At the DFT (r2SCAN) level, Pb3TiO6 [Cmc21] shows a calculated ∂E$_g$/∂(ln V) of -0.01 eV and a calculated direct-gap volume deformation potential a$_V$ of 0.36 eV.
At the DFT (r2SCAN) level, PbC$_4$NH$_5$S$_2$ [P$\bar{1}$] shows a calculated ∂E$_g$/∂(ln V) of -0.22 eV and a calculated direct-gap volume deformation potential a$_V$ of 0.24 eV.